Fe2Pd8Al (100) surface (No. 12), 19.8 Å film / HSE06 / average DOS within approximately ±0.2 eV of the Fermi level: 0.274 states/eV per atom / near-EF spin polarization: -22.27 % / largest local spin magnetic moment μ_spin: 3.787 Bohr magnetons
HfMoN (P3m1), neutral Mo vacancy, 27-atom cell / HSE06 / average DOS within approximately ±0.4 eV of the Fermi level: 0.294 states/eV per atom
CoNi2CuAl4 (R-3m), neutral Al-on-Ni antisite, 32-atom cell, from the pure elements / SevenNet-l3i5 (machine-learned potential) / E_form: 1.80 eV
Ti7BiGa4N4 (No. 187), middle pair / r2SCAN+SOC / average DOS within approximately ±0.4 eV of the Fermi level: 0.486 states/eV per atom / E_int of the pair (< 0 for attraction): -0.321 eV
SrCaCo4GaB3 (C2) / PBEsol / formation energy from the elements: -0.24 eV/atom
ordered Hf0.5Zr0.5O2 (No. 109) / GW (G₀W₀@HSE06) / computed widest band gap in the vicinity of the Fermi level: 6.401 eV / computed HOMO-LUMO gap: 6.401 eV
Ti2NbSi2 (No. 127) / r2SCAN / formation energy from the elements: -0.80 eV/atom
MgAl2 (Fddd), Zn substituting for Al (next to 8 Al and 4 Mg), 1 in 16 / HSE06 / average DOS within approximately ±0.4 eV of the Fermi level: 0.363 states/eV per atom
Pt3Sn4 (No. 166), substitutional Pb impurity at the Sn site (PbSn) (7-fold site), 6.25% Pb / PBEsol / average DOS within approximately ±0.4 eV of the Fermi level: 0.335 states/eV per atom
AuZnGe (F-43m), (110) surface, 10.7 Å film / r2SCAN+SOC / average DOS within approximately ±0.2 eV of the Fermi level: 0.258 states/eV per atom
Al (I4/mmm), Sb substituting for Al, 1 in 36 / HSE06 / average DOS within approximately ±0.4 eV of the Fermi level: 0.349 states/eV per atom
Rb2CaZn2Se4 (010) surface (No. 12), 4.1 Å film / BEEF-vdW / VBM depth below vacuum: 4.66 eV
Ba2SrMg3O6 (C2) / LDA / formation energy from the elements: -2.91 eV/atom
RuNi3Cu2 (11-20) surface (No. 156), 7.6 Å film / HSE06 (remark: doubtful) / electron work function: 4.08 eV
Ca2HfPt4Ga3 (P-4m2) / HISS / average DOS within approximately ±0.4 eV of the Fermi level: 0.389 states/eV per atom
V2Al3 (P4/m), (110) surface, 8.5 Å film / HSE06 / electron work function: 4.00 eV